Calculated properties

1. ZrTa2C3 (C2/c): vdW-DF-cx atomic volume 11.6 Å3/atom
2. PbBi₂SnO₆ (R3, No. 146): LDA atomic volume 15.1 Å3/atom
3. Ga7AlP8 (P3m1): r2SCAN computed smallest direct gap 1.861 eV
4. NaFeO₂ (C2/m, No. 12): PBE Fe-site bond length averaged over the 6 nearest neighbours 2.064 Å
5. Cs₄Pb₃GeBr₁₂ (Im3̄m, No. 229): MACE-MPA-0 (machine-learned potential) frequency of the lowest Γ-point optical mode (negative values denote imaginary frequencies) -63.18 cm-1
6. HgZnSiTe4 (I-4): PBE (remark: doubtful) direction-averaged hole mass mh (harmonic mean) 0.229 mₑ
7. Rb₂CuInF₆ (Fm3̄m, No. 225): HSE06 computed E_gap 1.60 eV
8. 4H-ZnS, relaxed from P63mc polymorph 2: PBE computed smallest direct gap 2.225 eV [observed: band gap = 3.85 eV (4H)]
9. RuCoPtSi6 (Imm2): r2SCAN electronic density of states near the Fermi level (within about 0.2 eV) 0.362 states/eV per atom
10. ZnWO4 (P2/c), +1% uniaxial strain along [010]: PBE (remark: doubtful) direction-averaged hole mass mh (harmonic mean) 1.164 mₑ
11. Cd₃Pr (R3̄m, No. 166): PBE (remark: doubtful) electronic density of states near the Fermi level (within about 0.4 eV) 1.357 states/eV per atom
12. L10 MnPd (P4/mmm, No. 123): LDA (remark: doubtful: it includes the strain energy of another functional's geometry) formation energy per atom 0.07 eV atom⁻¹
13. La₃Si₂N₃O₄ (Immm, No. 71): vdW-DF-cx electron effective mass m* 0.48 mₑ
14. HfTa2 (Fd-3m): revPBE atomic volume 20.4 Å3/atom
15. InBNSb (P3m1, No. 156): LDA (remark: doubtful: it includes the strain energy of another functional's geometry) formation energy per atom 0.50 eV atom⁻¹
16. PbSnSSe (Pmm2, No. 25), -2.25% biaxial strain in (001), no Poisson relaxation: PBE mean nearest-neighbour distance 2.848 Å, distance from sulfur to the closest atom in its first coordination shell 2.744 Å, d_max from S to its first coordination shell 3.331 Å
17. Cs₂RbAsBr₆ (Fm3̄m, No. 225), ε_biax = +1.5% in the (001) plane: r2SCAN mass per unit volume 3.642 g cm⁻³, mean nearest-neighbour distance 3.013 Å, distance from bromine to the closest atom in its first coordination shell 2.639 Å, d_max from Br to its first coordination shell 2.663 Å, lattice strain perpendicular to the (001) planes -0.274 %
18. BaSrZr₂O₆ (Imm2, No. 44): r2SCAN electron effective mass m* 0.66 mₑ
19. TiNbVN₃ (Imm2, No. 44): r2SCAN atomic volume 9.7 Å3/atom
20. wurtzite BN, -1% uniaxial deformation along [112̄0]: PBEsol lattice constant a 2.539 Å, unit-cell parameter c 4.207 Å, mass per unit volume 3.529 g cm⁻³, mean nearest-neighbour distance 1.552 Å, distance from nitrogen to the closest atom in its first coordination shell 1.552 Å, d_max from N to its first coordination shell 1.575 Å [observed: unstrained BN (w-BN, P63mc): a = 2.55, c = 4.213 Å (298 K, X-ray structural analysis); unstrained BN (wurtzite, P63mc): density = 3.48 g/cm³ (300 K)]
21. ordered W₀.₅Mo₀.₅O₃ (C2/m, No. 12): PET-OMat-S (machine-learned potential) frequency of the highest optical mode at Γ in the computed cell 965.7 cm-1, energy relative to the Cmm2 phase (form 1) 25.12 meV per atom
22. VSeO₅ (Pnma, No. 62), in the unit cell of SnSeO₅: r2SCAN (remark: doubtful) electronic density of states near the Fermi level (within about 0.4 eV) 0.193 states/eV per atom, spin polarization ratio near the Fermi energy 99.99 %
23. MoN (P6₃/mmc, No. 194), ε_biax = -1.6% in the (0001) plane: LDA electronic density of states near the Fermi level (within about 0.2 eV) 0.380 states/eV per atom
24. MgAg₂In (Fm3̄m, No. 225): PBE electronic density of states near the Fermi level (within about 0.2 eV) 0.208 states/eV per atom, mean Fermi velocity ⟨vF⟩ 14.02 10⁵ m/s
25. AuGaSe₂ (P3m1, No. 156): MACE-MPA-0 (machine-learned potential) frequency of the lowest Γ-point optical mode (negative values denote imaginary frequencies) 26.42 cm-1
26. ordered Sb₂Te₀.₅Se₀.₅ (P3̄m1, No. 164): SevenNet-0 (machine-learned potential) Voigt–Reuss–Hill shear modulus 11.81 GPa, modulus of elasticity (Hill average) 31.88 GPa, elastic constant C11 63.56 GPa, elastic constant C12 27.30 GPa, elastic constant C13 27.04 GPa, elastic constant C33 38.16 GPa
27. Ti₇C₃N₄ (R3m, No. 160): PBEsol atomic volume 9.5 Å3/atom
28. LaLuTa₂O₈ (C2, No. 5), ε_biax = -2.4% in the (100) plane: LDA computed smallest direct gap 3.868 eV
29. K₃ClBr₂ (P3m1, No. 156), P3m1 atomic arrangement with 12% mixed pairs: PET-OMAD-S (machine-learned potential) E_rel (reference: P6̄m2 ordering, 38% unlike pairs) 0.818 meV per atom
30. CaBe2Ge2-type SrPt₂As₂: PBE (remark: doubtful: the k-mesh, or the interpolation on it, may be too coarse) electronic density of states near the Fermi level (within about 0.2 eV) 0.628 states/eV per atom
31. NaVS₂ (C2/m, No. 12), ε_biax = +1.5% in the (001) plane: PBE computed E_gap 0.00 eV
32. ZnIn₆SnN₈ (P3m1, No. 156): SevenNet-0 (machine-learned potential) formation energy per atom 0.05 eV atom⁻¹